Computed values

bare Mo(110), reaction Cl* + SiMe3* → SiMe3Cl (ligand's removal by a reducing agent's fragment; following SiMe3Cl → SiMe3* + Cl*; the grafted Si is bonded to three Mo of the surface), 1.12 nm² cell by r2SCAN+rVV10 => transition-state interatomic distance of the Si–Cl bond made in the reaction 2.46 Å, length of the shortest of 3 scissile Si–Mo bonds in the TS geometry 3.54 Å, TS bond length r(Si–Mo), longest of 3 bonds broken in the reaction 5.27 Å, length of the shortest of 3 scissile Cl–Mo bonds in the TS geometry 2.54 Å, TS bond length r(Cl–Mo), longest of 3 bonds broken in the reaction 3.49 Å, transition-state interatomic distance of the C–Mo bond broken in the reaction, smaller of two values 4.22 Å
antipolar orthorhombic (Pbca) Hf0.5Zr0.5O2 with Gd on 6.25% of the cation sites and F on 3.12% of the anion sites, stress-free, one quasi-random Hf15Zr15Gd2O62F2 cell by DFT (r2SCAN) (remark: not checked against measurements) => shortest lattice parameter of the pseudocubic cell 5.050 Å, intermediate pseudocubic lattice constant 5.111 Å, max(apc, bpc, cpc) 5.272 Å
low-density a-InGaZnO₄ (ρ = 5.24 g/cm³), In atom (bonded to 5 O; 3.97 Å from the defect) at an O vacancy (charge 0; the missing O was bonded to 2 In and 2 Zn; nearest metals In at 1.5 Å, Zn at 2.3 Å, In at 2.3 Å, Zn at 3.3 Å and Ga at 3.4 Å) by LAK on r2SCAN geometries (remark: such values missed their lab check, which had only other elements; a learned potential made the glass) => ¹¹⁵In quadrupolar coupling constant C_Q -258 MHz
amorphous Al₂O₃ with 7.2 OH/nm², reaction CH3S* + H* → MeSH at a full inhibitor layer of methanethiol (bound by MeSH + OH* → CH3S* + H2O; 4.5 per nm²), 1.11 nm² periodic slab model by transition-state theory on ωB97M-V//r2SCAN+rVV10 (remark: r2SCAN+rVV10 missed its lab check on layers' densities and losses; an unconfirmed saddle; one patch of a glass that a learned potential made; the slab has a lower form; with estimated vibrations) => log10 of the net rate per site in s⁻¹ at 150 °C, ignoring competing reactions -3.6, log10 of the net rate per site in s⁻¹ at 250 °C, ignoring competing reactions 0.3, log10 of the net rate per site in s⁻¹ at 350 °C, ignoring competing reactions 2.9, log10 of the net rate per site in s⁻¹ at 450 °C, ignoring competing reactions 4.8
gaseous AuF2⁺, triplet, cation of: gold difluoride by ωB97X-D3(BJ) => harmonic frequency 1 of 4 (lowest to highest) 100 cm-1, harmonic frequency 2 of 4 (lowest to highest) 132 cm-1, harmonic frequency 3 of 4 (lowest to highest) 671 cm-1, harmonic frequency 4 of 4 (lowest to highest) 683 cm-1
baddeleyite (ZrO₂), interstitial H neighboring interstitial H, charge +1, spin 1/2, about C1 symmetry, nucleus: H with 1 O at 0.98 Å and 1 Zr at 2.39 Å, part of the defect, 3.12 Å from the atom with the most spin by PBEsol on HSE06 geometries (remark: this charge is never the stable one) => isotropic hyperfine constant a of the ¹H nucleus 0.82 MHz, electron–nuclear dipolar coupling A_dip of ¹H (A∥ = A_iso + 2A_dip) 1.03 MHz, Voronoi spin population of the atom 0.005 electrons
Se-site Hf in free-standing 2H-WSe₂ single layer by hybrid DFT (HSE06) (remark: not checked against measurements) => formation energy when neutral (from hcp Hf and solid Se) 3.03 eV
amorphous HfO2 on amorphous InGaZn4O7, mean line of the regular Hf atoms inside the amorphous HfO2 in a stack by r2SCAN ΔSCF on HSE06 geometries (remark: one small model of the interface) => Hf 4f binding energy relative to gas-phase HfF₄ (solid referenced to the valence band maximum of amorphous InGaZn₄O₇, gas to the vacuum level) -10.72 eV
single Pt atom on freestanding monolayer h-BN with a tetravacancy (one N and its three nearest neighbours missing), adsorbed state, 68-atom supercell of the sheet by r2SCAN+rVV10 => E_HOMO vs. vacuum level on the side with the atom -6.00 eV, lowest unoccupied molecular orbital (LUMO) energy with respect to the vacuum on the atom's side of the sheet -5.45 eV
single Cs adatom on a free-standing pristine hexagonal SiO₂ bilayer by HSE06+rVV10 on r2SCAN+rVV10 geometries (remark: not checked against measurements) => cross-layer diffusion barrier starting at the landing site 2.83 eV
CHC(O)O* on Ru(10-15) by optB88-vdW//rev-vdW-DF2 (remark: the same calculation in rev-vdW-DF2 missed its lab check) => formation energy relative to CH₄(g), H₂O(g) and H₂(g) 1.73 eV
gaseous AlMe2(NMe3)⁺, singlet, cation of: dimethyl(trimethylamine)aluminium by ωB97X-D3(BJ) => charge on the Al atom from Hirshfeld population analysis (HPA) 0.66 e, Hirshfeld charge per methyl ligand -0.10 e, Hirshfeld charge on the trimethylamine ligand 0.53 e
(2×1)-reconstructed Ge(100) surface with one Ge–OH and one Ge–H per dimer, all Ge–OH on the same side of the row, C atom (in C9H24HfN3; bonded to 3 H and C; one of 3 alike) of the adsorbed product of the step O-H* + Hf(NEtMe)4 → O-Hf(NEtMe)3* + HNEtMe, coverage = 0.78/nm2 by r2SCAN ΔSCF on r2SCAN+rVV10 geometries (remark: not checked against measurements; the product may have lower forms) => C 1s core-level shift vs. C bound to 3 H and another C in gas-phase TEMAH -0.46 eV, initial-state part of the C 1s shift (relative to C bonded to 3 H and C in gaseous Hf(NEtMe)4) 0.40 eV, final-state (screening) part of the C 1s shift (relative to C bonded to 3 H and C in gaseous Hf(NEtMe)4) -0.86 eV
O vacancy near the interface, SiO₂ on Si₃N₄, 0.4 Å from interface 1 in a-SiO₂, coordinated by 2 Si by HISS (remark: one site in one model; the carrier is trapped on other atoms nearby; the same calculation in HSE06 missed its lab check) => U_eff (q = 0) 3.80 eV, U_eff (q = -1) 0.71 eV
amorphous In2O3, In atom (neighbours O at 2.05, 2.10, 2.13, 2.15 and 2.27 Å; nearest metal In at 3.15 Å; 4.4 Å from the defect) at an O vacancy (charge +1; the missing O was bonded to 3 In; nearest metals In at 1.9 Å, In at 2.0 Å, In at 2.9 Å, In at 3.6 Å and In at 3.7 Å) by HSE06 on r2SCAN geometries (remark: a learned potential made the glass; it may ionize in a larger cell; this form is never the stable one in HSE06) => local s spin magnetization inside the PAW sphere 0.005 electrons, np↑ − np↓ within the atomic PAW sphere 0.003 electrons, d spin density integrated over the atom's PAW sphere 0.001 electrons
dissociative electron capture by Ni(NH₂) in the gas phase to form Ni⁻ and NH₂ by CCSD(T)//ωB97X-D3(BJ) (remark: not checked against measurements; spin-contaminated) => thermochemical onset at 0 K 1.70 eV
intermediate in the aqueous cleavage of the Si-H bond of Si(OSiH3)3-H (a cluster model of silicon's native oxide) by HO2⁻ (keeping its O-O bond), 3 further explicit waters, etchant at 1 mol/L, associative path; at this point: adduct by B3LYP-D4/C-PCM => length of the Si–H bond to the leaving group 1.486 Å
amorphous In-Zn-O with In:Zn = 2:1, In atom (bonded to 5 O; 3.17 Å from the defect) at an O vacancy (charge +2; the missing O was bonded to 3 In and 1 Zn; nearest metals Zn at 1.9 Å, In at 2.3 Å, In at 2.6 Å, In at 2.7 Å and In at 3.2 Å) by DFT (r2SCAN) (remark: such values missed their lab check, which had only other elements; a learned potential made the glass) => ¹¹⁵In quadrupolar coupling constant C_Q -233 MHz, quadrupolar asymmetry 0.84
reaction 50/3 CuAl2(s) + [Cu(Me-amd)]2(g) → 8/3 Al4C3(s) + 56/3 CuAl(s) + 4 AlN(s) + 9 H2(g), Me-amd: N,N'-dimethylacetamidinate by optB88-vdW//rev-vdW-DF2 (remark: this method missed its lab check, putting depositions too far uphill) => reaction energy from total electronic energies -17.39 eV, reaction free energy at 200 °C with each gas at 1 bar -22.45 eV, reaction free energy at 300 °C with each gas at 1 bar -23.06 eV, reaction free energy at 400 °C with each gas at 1 bar -23.68 eV
non-polar orthorhombic (Pbcn) HfO2 with Si on 6.25% of the cation sites, clamped to the polar phase's (001) plane at +3% biaxial strain, in its own lowest orientation, one quasi-random Hf30Si2O64 cell by r2SCAN+rVV10 => mean Bader charge on Si atoms 3.32 e, mean Bader charge on Hf atoms 2.74 e, mean Bader charge on O atoms -1.39 e
gas-phase dipolar dissociation e⁻ + RuH₂(CO) → RuH₂⁻ + CO⁺ + e⁻ by PBE0-D3(BJ)//ωB97X-D3(BJ) (remark: not checked against measurements) => thermochemical onset at 0 K 15.64 eV
B4 ZnO, substitutional Si impurity at the Zn site, defects of charge +2 at 1×10²⁰ cm⁻³, no scattering by free electrons or holes, mean over crystal directions by HSE06 (partly with r2SCAN force constants) + T-matrix and Boltzmann transport (remark: the same calculation in r2SCAN missed its lab check on dopants that give free carriers; the defect's scattering is probably a little low) => κL (300 K, defect IFC perturbation only) 38.6 W m⁻¹ K⁻¹
CuAu-I ordered InGaAs2 (space group P-4m2), Ag migration by the interstitial mechanism, an ordered alloy, path: the lowest for long-range travel, charge +1 by DFT-PBEsol (remark: not checked against measurements) => Em 0.34 eV
hydroxylated α-cristobalite SiO₂(101) (single silanols, 4.9 OH/nm²), band of the antisymmetric C-H stretch of CH3 bonded to C (2 modes per cell) at the reacting site after the step O-H* + Si(nPr)(OMe)3 → O-Si(nPr)(OMe)2* + MeOH, slab model with a cell area of 1.6 nm² by r2SCAN+rVV10 (remark: such values missed their lab check in r2SCAN+rVV10; the product may have lower forms) => minimum harmonic wavenumber among the band's modes 3080 cm-1, maximum harmonic wavenumber among the band's modes 3098 cm-1, harmonic IR band position for out-of-plane polarization 3082 cm-1, harmonic frequency ω as probed by a surface-parallel IR field 3094 cm-1